DFT results

PBEsol ΔSCF on r2SCAN+rVV10 geometries gives a Hf atom (in Cl3HHfInO2; bonded to O and 3 Cl, and to O of the surface) of the adsorbed product of the step In-O-H* + HfCl4 → In-O-HfCl3* + HCl (earlier: InMe3 binds at O-H and loses Me as CH4, then H2O replaces the grafted group's Me with OH, releasing CH4 (twice)) on (101) surface of α-cristobalite SiO2 with a single-silanol density of 4.9 nm⁻² (coverage = 0.61/nm2) (remark: its lab check passed, but had no case like this; its calibration, in a metal, may not carry over; the product may have lower forms; less sure for a transition metal in a compound) a BE(Hf 4f7/2) relative to E_vac of the surface prior to adsorption (single-line experimental calibration) of 22.42 eV.